phonons alone in r2SCAN, at 300 K run on HfAu4 (No. 87) finished: mean free path of electrons at 300 K in r2SCAN = 18.8 nm
r2SCAN, with independent particles run on Ca3Ga4Al7 (C2/m) finished: film's extinction coefficient k at 193 nm = 2.11, film's refractive index n at 193 nm = 0.59
r2SCAN+U run on CoSnTa2O8 (No. 71) finished: largest atomic moment = 2.62 μB, magnetisation = 0.00 T, lead of parallel spins over the best other order = -5 meV per magnetic atom
B3LYP run on Li2AlBTe4 (Pc) finished: volume = 27.9 Å³ per atom